First-principles data

Q: What does r2SCAN+U+rVV10 give for InV2Cl6 (P-31m)?
A: The threshold photon energy ħω_ib for interband absorption is 0.33 eV, the solar absorptance at zero transmittance is 85 %, the fraction of daylight transmitted by a 10-nm-thick film is 97 %, the energy width ΔE of the hyperbolic window is 0.00 eV and the ⟨ε2^inter⟩ (800–2500 nm) is 5.1.

Task: estimate the r2SCAN result for CaY2HfN4 (P2/m).
Answer: threshold photon energy ħω_ib for interband absorption 0.92 eV, solar absorptance at zero transmittance 71 %, fraction of daylight transmitted by a 10-nm-thick film 56 %, energy width ΔE of the hyperbolic window 0.00 eV and ⟨ε2^inter⟩ (800–2500 nm) 2.6

Q: What does r2SCAN give for Ce2CmO6 (P-3m1)?
A: The threshold photon energy ħω_ib for interband absorption is 0.31 eV, the solar absorptance at zero transmittance is 76 %, the fraction of daylight transmitted by a 10-nm-thick film is 60 %, the energy width ΔE of the hyperbolic window is 0.13 eV and the ⟨ε2^inter⟩ (800–2500 nm) is 0.66.

Q: What does r2SCAN give for the hafnium cobalt copper germanide Hf2CoCuGe2 (P3m1)?
A: The threshold photon energy ħω_ib for interband absorption is 0.57 eV, the solar absorptance at zero transmittance is 49 %, the fraction of daylight transmitted by a 10-nm-thick film is 19 %, the energy width ΔE of the hyperbolic window is 0.00 eV and the ⟨ε2^inter⟩ (800–2500 nm) is 18.

Q: What does r2SCAN give for ThHf2N4 (Cmcm)?
A: The threshold photon energy ħω_ib for interband absorption is 0.99 eV, the solar absorptance at zero transmittance is 71 %, the fraction of daylight transmitted by a 10-nm-thick film is 63 %, the energy width ΔE of the hyperbolic window is 0.00 eV and the ⟨ε2^inter⟩ (800–2500 nm) is 1.1.

Task: estimate the r2SCAN result for LiMoFeAl intermetallic (F-43m).
Answer: threshold photon energy ħω_ib for interband absorption 0.57 eV, −Re(ε)/Im(ε) at a wavelength of 633 nm 0.18, solar absorptance at zero transmittance 35 %, fraction of daylight transmitted by a 10-nm-thick film 14 % and ⟨ε2^inter⟩ (800–2500 nm) 42

Task: estimate the r2SCAN+rVV10 result for the potassium zirconium tin telluride K2ZrSnTe4 (P2/m).
Answer: threshold photon energy ħω_ib for interband absorption 0.73 eV, solar absorptance at zero transmittance 66 %, fraction of daylight transmitted by a 10-nm-thick film 59 %, energy width ΔE of the hyperbolic window 0.00 eV and ⟨ε2^inter⟩ (800–2500 nm) 8.5

Q: What does r2SCAN give for TaRuOsAl (F-43m)?
A: The threshold photon energy ħω_ib for interband absorption is 0.85 eV, the solar absorptance at zero transmittance is 50 %, the fraction of daylight transmitted by a 10-nm-thick film is 17 % and the ⟨ε2^inter⟩ (800–2500 nm) is 2.9.

Task: estimate the r2SCAN result for the calcium silver germanide CaAg2Ge (P4/nmm).
Answer: threshold photon energy ħω_ib for interband absorption 0.34 eV, −Re(ε)/Im(ε) at a wavelength of 633 nm 0.02, solar absorptance at zero transmittance 44 %, fraction of daylight transmitted by a 10-nm-thick film 18 %, energy width ΔE of the hyperbolic window 0.00 eV and ⟨ε2^inter⟩ (800–2500 nm) 15

Task: estimate the r2SCAN+rVV10 result for GaBa2GeAs (P21/m).
Answer: threshold photon energy ħω_ib for interband absorption 0.47 eV, solar absorptance at zero transmittance 61 %, fraction of daylight transmitted by a 10-nm-thick film 38 %, energy width ΔE of the hyperbolic window 0.00 eV and ⟨ε2^inter⟩ (800–2500 nm) 11

Task: estimate the r2SCAN+rVV10 result for In5P3Te3 (Pmm2).
Answer: threshold photon energy ħω_ib for interband absorption 1.16 eV, solar absorptance at zero transmittance 67 %, fraction of daylight transmitted by a 10-nm-thick film 48 %, energy width ΔE of the hyperbolic window 0.00 eV and ⟨ε2^inter⟩ (800–2500 nm) 0.84

Q: What does r2SCAN+rVV10 give for Mo3WTe2Se2S4 (P3m1)?
A: The threshold photon energy ħω_ib for interband absorption is 0.98 eV, the solar absorptance at zero transmittance is 60 %, the fraction of daylight transmitted by a 10-nm-thick film is 31 %, the energy width ΔE of the hyperbolic window is 0.00 eV and the ⟨ε2^inter⟩ (800–2500 nm) is 1.8.